DFT results

Task: estimate the one-shot HSE06 on r2SCAN+rVV10 orbitals and geometries result for a freestanding ZrO₂ membrane with (001) faces and 2 cation layers, derived from the centrosymmetric Pbcn polymorph (indexed on a 5.0 × 5.6 × 5.2 Å cell, bare) (remark: not checked against measurements).
Answer: polymorph energy of the bulk from which the slab was cut, measured from the monoclinic (P21/c) bulk 108.6 meV per cation

Task: estimate the HSE06 on r2SCAN+rVV10 geometries result for a free-standing (111) film of 2 cation layers cut from polar orthorhombic (Pca21) Hf0.5Zr0.5O2 (polar axis c, Hf and Zr in alternate planes, bare) (remark: not checked against measurements).
Answer: polymorph energy of the bulk from which the slab was cut, measured from the monoclinic (P21/c) bulk 66.5 meV per cation and vacuum level difference between the polar faces (positive minus negative) -0.81 eV

Task: estimate the r2SCAN+rVV10 result for a t-HfO₂ (112) slab in vacuum (P42/nmc, 8 cation layers) (indexed on a 3.6 × 3.6 × 5.2 Å cell, with 1 × (O replaced by NH) on each face per 36 Å² cell) (remark: not checked against measurements).
Answer: polymorph energy of the bulk from which the slab was cut, measured from the monoclinic (P21/c) bulk 127.8 meV per cation